Simulation summary

ReRh3As4 (Pm, no. 6), +2% (001) biaxial strain by r²SCAN+SOC => density of states N(E) averaged over approximately EF ± 0.2 eV 0.513 states/eV per atom
Pt7Co (Fm-3m, no. 225) by HSE06 (remark: doubtful) => density of states N(E) averaged over approximately EF ± 0.2 eV 0.510 states/eV per atom, Hill shear modulus 100.1 GPa, Hill-averaged Young's modulus 265.6 GPa, single-crystal elastic constant C11 349.3 GPa, single-crystal elastic constant C12 208.4 GPa, single-crystal elastic constant C44 126.6 GPa
HfTa2SiC4 (P3m1) by HSE06 => density of states N(E) averaged over approximately EF ± 0.2 eV 0.420 states/eV per atom, Hill shear modulus 68.10 GPa, Hill-averaged Young's modulus 183.0 GPa, single-crystal elastic constant C11 308.4 GPa, single-crystal elastic constant C12 149.3 GPa, single-crystal elastic constant C13 143.8 GPa
Cu2YAl (Fm-3m, no. 225) by PBEsol => density of states N(E) averaged over approximately EF ± 0.2 eV 0.377 states/eV per atom, ⟨vF⟩ 6.155 10⁵ m/s, Hill shear modulus 29.67 GPa, Hill-averaged Young's modulus 81.20 GPa, single-crystal elastic constant C11 151.4 GPa, single-crystal elastic constant C12 78.38 GPa
Re4V3Si (Pmmm, no. 47) by PBEsol => density of states N(E) averaged over approximately EF ± 0.2 eV 0.527 states/eV per atom
B2 cobalt monosilicide by N12 => density of states N(E) averaged over approximately EF ± 0.2 eV 0.935 states/eV per atom, ⟨vF⟩ 2.549 10⁵ m/s, DOS spin polarization near EF -52.45 %, maximum atom-resolved spin moment 0.460 μB
In2Cu2NiAgZr2 (P-4m2, no. 115) by LDA => density of states N(E) averaged over approximately EF ± 0.2 eV 0.262 states/eV per atom
Co2MgSi (Fm-3m) by BEEF-vdW => density of states N(E) averaged over approximately EF ± 0.2 eV 0.584 states/eV per atom, ⟨vF⟩ 2.589 10⁵ m/s, Hill shear modulus 87.92 GPa, Hill-averaged Young's modulus 223.8 GPa, single-crystal elastic constant C11 257.8 GPa, single-crystal elastic constant C12 117.0 GPa
Ga3Ru7 (C2/m, no. 12) by MVS => density of states N(E) averaged over approximately EF ± 0.2 eV 0.831 states/eV per atom
Mn2CoZnC (P4/mmm) by SCAN => density of states N(E) averaged over approximately EF ± 0.2 eV 0.455 states/eV per atom, DOS spin polarization near EF -19.98 %, maximum atom-resolved spin moment 3.326 μB
Ir4CoLu (Cmmm, no. 65), 10 GPa by PBEsol => density of states N(E) averaged over approximately EF ± 0.2 eV 1.283 states/eV per atom
Ru2B3 (P63/mmc), +2% biaxial strain in the (11-20) plane by OFR2 => density of states N(E) averaged over approximately EF ± 0.2 eV 0.220 states/eV per atom, E_strain 15.24 meV/atom, half-trace of the in-plane stress tensor (compression negative) 12.93 GPa
GaCoF6 (R-3) by r²SCAN (remark: doubtful: the run may have ended in a false, metastable or unconverged electronic or spin state) => density of states N(E) averaged over approximately EF ± 0.2 eV 0.653 states/eV per atom, DOS spin polarization near EF -100 %
V4N3 (I4/mmm, no. 139), lattice fixed to that of Nb4N3 by MS-B86bl => density of states N(E) averaged over approximately EF ± 0.2 eV 0.913 states/eV per atom
Sr2AgAl (P21/m) by BEEF-vdW => density of states N(E) averaged over approximately EF ± 0.2 eV 0.724 states/eV per atom
Ga2ScBaO6 (R-3, no. 148) by OFR2 => density of states N(E) averaged over approximately EF ± 0.2 eV 1.302 states/eV per atom
Sr2CoCuP2 (P-6m2) by LDA => density of states N(E) averaged over approximately EF ± 0.2 eV 0.665 states/eV per atom
La2P (I4/mmm), -2.25% biaxial strain in the (001) plane, other dimensions held by PBEsol => density of states N(E) averaged over approximately EF ± 0.2 eV 1.192 states/eV per atom, E_strain 13.51 meV/atom, half-trace of the in-plane stress tensor (compression negative) -3.867 GPa
Ga2Pd4Mg3 (P-3m1, no. 164) by r²SCAN => density of states N(E) averaged over approximately EF ± 0.2 eV 0.341 states/eV per atom
CsVSb (P4/nmm) by TASK => density of states N(E) averaged over approximately EF ± 0.2 eV 0.743 states/eV per atom, maximum atom-resolved spin moment 2.263 μB
Zn3AuSr4 (Pmm2, no. 25), -3% (001) biaxial strain by r²SCAN => density of states N(E) averaged over approximately EF ± 0.2 eV 0.721 states/eV per atom, half-trace of the in-plane stress tensor (compression negative) -1.196 GPa
ScAgGa (P-6m2) by HSE06 => density of states N(E) averaged over approximately EF ± 0.2 eV 0.409 states/eV per atom, ⟨vF⟩ 7.728 10⁵ m/s
A15 PdV3, applied [110]–[001] shear of +2.4% by HSE06 => density of states N(E) averaged over approximately EF ± 0.2 eV 1.125 states/eV per atom, E_strain 1.877 meV/atom, σ_shear 1.860 GPa
ZnRu (P4/mmm, no. 123), lattice fixed to that of FeZn by optB88-vdW => density of states N(E) averaged over approximately EF ± 0.2 eV 1.219 states/eV per atom, ⟨vF⟩ 4.354 10⁵ m/s